{"compound": "TlIn5S6", "space_group": "P21/m", "method": "r2SCAN+rVV10", "electron density of states mass [m_e]": 1.0, "effective density of conduction states at 300 K [per cm³]": 2.6e+19, "distance to the next conduction band [eV]": 0.22, "hole mass [m_e]": 0.51, "hole density of states mass [m_e]": 0.60, "effective density of valence states at 300 K [per cm³]": 1.2e+19}
{"compound": "BaIrAl2", "space_group": "R3m", "method": "DFT (r2SCAN)", "volume [Å³/atom]": 25}